Simulation summary

We ran PBEsol ΔSCF on r²SCAN+rVV10 geometries on a Cl atom (in ClMoO2; bonded to Mo) of the adsorbed product of the step MoO2Cl2 → MoO2Cl* + Cl* on Mo(110)-(2×1) with 0.5 ML of O in threefold hollow sites (coverage 0.89 per nm²) (remark: its lab check passed, but had no case like this; the product may have lower forms) and found that its EB(Cl 2p3/2) (EF = 0, calibrated to one experimental line) is 198.19 eV.
When a Cl atom (bonded to Si; accepting an H bond from N; one of 2 alike) of intact adsorbed SiH2Cl2 on (10-10) surface of AlN with one OH group bound to each outermost aluminum atom and one hydrogen atom to each outermost nitrogen atom (coverage 1.08 per nm²) is calculated with PBEsol ΔSCF on r²SCAN+rVV10 geometries (remark: its lab check passed, but had no case like this; the surface is metastable, as it has a lower form), the Cl 2p3/2 binding energy (referenced to the vacuum level of the adsorbate-free surface, calibrated to one measured line) is 203.16 eV.
When a Cl atom (in Cl4Mo; bonded to Mo, and to Ir of the surface; Cl-Mo 2.50 Å, Cl-surface Ir 2.40 Å; one of 2 alike) of reacted MoCl5 (split into Cl4Mo (on Ir and O) and Cl (on Ir)) on p(2×2)-O/Ir(111) (0.25 ML, fcc hollow) (coverage 0.98 per nm²) is calculated with r²SCAN ΔSCF on r²SCAN+rVV10 geometries (remark: its lab check passed, but had no case like this; other products may be lower), the EB(Cl 2p3/2) (EF = 0, calibrated to one experimental line) is 198.07 eV.
We ran PBEsol ΔSCF on r²SCAN+rVV10 geometries on a Cl atom (in ClMoO2; bonded to Mo) of reacted MoO2Cl2 (split into ClMoO2 (on O and Ti) and Cl (on Ti)) on pristine rutile TiO2(110) (coverage 0.87 per nm²) (remark: its lab check passed, but had no case like this; other products may be lower) and found that its Cl 2p3/2 binding energy (referenced to the vacuum level of the adsorbate-free surface, calibrated to one measured line) is 205.39 eV.
We ran RPBE ΔSCF on r²SCAN+rVV10 geometries on a Cl atom (in Cl4Ta; bonded to Ta, and to Co of the surface; one of 2 alike) of the adsorbed product of the step TaCl5 → TaCl4* + Cl* on bare (0001)-oriented cobalt surface (coverage 1.19 per nm²) (remark: its lab check passed, but had no case like this; the product may have lower forms) and found that its EB(Cl 2p3/2) (EF = 0, calibrated to one experimental line) is 198.77 eV.
When a Cl atom (in ClMoO2; bonded to Mo) of reacted MoO2Cl2 (split into ClMoO2 (on Ni) and Cl (on Ni)) on bare (111)-oriented nickel surface (coverage 1.20 per nm²) is calculated with RPBE ΔSCF on r²SCAN+rVV10 geometries (remark: its lab check passed, but had no case like this; other products may be lower), the EB(Cl 2p3/2) (EF = 0, calibrated to one experimental line) is 198.48 eV.
When a Cl atom (bonded to Ta, and to Hf of the surface) of intact adsorbed TaCl5 on fluorinated (-111) face of monoclinic-phase HfO2 carrying 18.3 fluorine atoms per square nanometer (coverage 0.76 per nm²) is calculated with r²SCAN ΔSCF on r²SCAN+rVV10 geometries (remark: its lab check passed, but had no case like this; the surface is metastable, as it has a lower form; partly dissociated, with a bond stretched by over 18%; a bond of the surface opens), the Cl 2p3/2 binding energy (referenced to the vacuum level of the adsorbate-free surface, calibrated to one measured line) is 206.15 eV.
When a Cl atom (bonded to 3 Ru of the surface; one of 2 alike) of reacted SiMeCl3 (split into CH3ClSi (on O and Ru) and 2 × Cl (on Ru)) on Ru(0001), with a quarter layer of O in hcp hollows (2×2) (coverage 0.99 per nm²) is calculated with PBEsol ΔSCF on r²SCAN+rVV10 geometries (remark: its lab check passed, but had no case like this; other products may be lower), the EB(Cl 2p3/2) (EF = 0, calibrated to one experimental line) is 198.62 eV.
When a Cl atom (bonded to 2 Zr of the surface) of reacted SiMeCl3 (split into CH3Cl2Si (on O and Zr) and Cl (on Zr)) on bare monoclinic ZrO2(-111) (coverage 0.75 per nm²) is calculated with r²SCAN ΔSCF on r²SCAN+rVV10 geometries (remark: its lab check passed, but had no case like this; other products may be lower), the Cl 2p3/2 binding energy (referenced to the vacuum level of the adsorbate-free surface, calibrated to one measured line) is 203.34 eV.
When a Cl atom (bonded to N of the surface) of reacted Cl2 (split into Cl (on N) and Cl (on Ga)) on clean GaN(10-10) (coverage 1.01 per nm²) is calculated with r²SCAN ΔSCF on r²SCAN+rVV10 geometries (remark: its lab check passed, but had no case like this; other products may be lower; less sure, as electrons probably drifted into a level that the hole pulls down), the Cl 2p3/2 binding energy (referenced to the vacuum level of the adsorbate-free surface, calibrated to one measured line) is 205.09 eV.
When a Cl atom (in ClP; bonded to P) of the adsorbed product of the step O-H* + O-PCl2* → (O)2PCl* + HCl (earlier: PCl3 binds at O-H and loses Cl as HCl) on amorphous SiO2 with 4.1 OH per nm² (coverage 0.69 per nm²) is calculated with r²SCAN ΔSCF on r²SCAN+rVV10 geometries (remark: its lab check passed, but had no case like this; one small patch, and a learned potential made the glass; the surface is metastable, as it has a lower form; the product may have lower forms), the Cl 2p3/2 binding energy (referenced to the vacuum level of the adsorbate-free surface, calibrated to one measured line) is 205.38 eV.
We ran PBEsol ΔSCF on r²SCAN+rVV10 geometries on a Cl atom (in a molecule with no bond to the surface; bonded to Si; one of 3 alike) of intact adsorbed Si(nPr)Cl3 on bare (111)-oriented copper surface (coverage 1.14 per nm²) (remark: its lab check passed, but had no case like this; at best metastable, as a reacted form is lower) and found that its EB(Cl 2p3/2) (EF = 0, calibrated to one experimental line) is 200.10 eV.
When a Cl atom (in Cl2S, which has no bond to the surface; bonded to S; one of 2 alike) of reacted SOCl2 (split into Cl2S (with no bond to the surface) and O (on Si)) on Si(100)-(2×1), with one Cl on each dimer atom (coverage 0.85 per nm²) is calculated with PBEsol ΔSCF on r²SCAN+rVV10 geometries (remark: its lab check passed, but had no case like this; other products may be lower; less sure, as electrons probably drifted into a level that the hole pulls down), the Cl 2p3/2 binding energy (referenced to the vacuum level of the adsorbate-free surface, calibrated to one measured line) is 205.27 eV.
When a Cl atom (bonded to Si of the surface; Cl-surface Si 2.06 Å) of reacted Cl2 (split into 2 × Cl (on Si)) on Si0.5Ge0.5(100)-(2×1), with one Cl on each dimer atom (coverage 0.82 per nm²) is calculated with HSE06 ΔSCF on r²SCAN+rVV10 geometries (remark: one random arrangement of the alloy; other products may be lower), the Cl 2p3/2 binding energy (referenced to the vacuum level of the adsorbate-free surface, calibrated to one measured line) is 204.75 eV.
When a Cl atom (in ClMoO2; bonded to Mo) of reacted MoO2Cl2 (split into ClMoO2 (on W) and Cl (on W)) on W(110), with half a layer of O in threefold hollows (2×1) (coverage 0.88 per nm²) is calculated with r²SCAN ΔSCF on r²SCAN+rVV10 geometries (remark: its lab check passed, but had no case like this; other products may be lower), the EB(Cl 2p3/2) (EF = 0, calibrated to one experimental line) is 198.38 eV.
We ran PBEsol ΔSCF on r²SCAN+rVV10 geometries on a Cl atom (in Cl2Ga; bonded to Ga, and to Si of the surface) of reacted GaCl3 (split into Cl2Ga (on Co and Si) and Cl (on Co and Si)) on clean Si-Co-Si trilayer-terminated CoSi2(111) (coverage 0.91 per nm²) (remark: its lab check passed, but had no case like this; other products may be lower) and found that its EB(Cl 2p3/2) (EF = 0, calibrated to one experimental line) is 198.75 eV.
When a Cl atom (bonded to Cl, and to O of the surface) of intact adsorbed Cl2 on hydroxylated wurtzite ZnO(0001), with 5.6 bridging OH per nm² (coverage 0.92 per nm²) is calculated with PBEsol ΔSCF on r²SCAN+rVV10 geometries (remark: its lab check passed, but had no case like this; the slab has an unscreened polarization field; partly dissociated, with a bond stretched by over 18%; the slab's own field lowers the top's lines by roughly 0.2 eV against the substrate's; at best metastable, as a reacted form is lower; a bond of the surface opens; less sure, as electrons probably drifted into a level that the hole pulls down), the Cl 2p3/2 binding energy (referenced to the vacuum level of the adsorbate-free surface, calibrated to one measured line) is 203.50 eV.
We ran RPBE ΔSCF on r²SCAN+rVV10 geometries on a Cl atom (bonded to Hf) of intact adsorbed HfCl4 on bare Pt(111) (coverage 0.94 per nm²) (remark: its lab check passed, but had no case like this; a charge-transfer final state, so the main line may lie higher) and found that its EB(Cl 2p3/2) (EF = 0, calibrated to one experimental line) is 198.11 eV.
When an added Cl atom (bonded to 1 Al at 2.24 Å and 2 Hf at 2.59 to 2.63 Å; 1.9 Å into the amorphous HfO2 from the electrode's outer plane) at Cl on O's site (1.9 Å into the amorphous HfO2 from the electrode's outer plane) in a stack of amorphous HfO2 layer between (001)-oriented Ti3AlC electrodes is calculated with PBEsol ΔSCF on r²SCAN geometries (remark: atoms' shifts narrowly missed their lab check; one small model of the interface; the stack's own moments are left out; the oxide's binding energies are probably too high), the Cl 2p3/2 core-electron binding energy (CEBE) from the Fermi level, with one-line calibration to experiment is 200.37 eV.
We ran r²SCAN ΔSCF on r²SCAN+rVV10 geometries on a Cl atom (in Cl2Ti; bonded to Ti, and to Rh of the surface; one of 2 alike) of the adsorbed product of the step TiCl3* → TiCl2* + Cl* (earlier: TiCl4 dissociates at its bond to Cl) on bare (111)-oriented rhodium surface (coverage 1.01 per nm²) (remark: its lab check passed, but had no case like this; the product may have lower forms) and found that its EB(Cl 2p3/2) (EF = 0, calibrated to one experimental line) is 198.45 eV.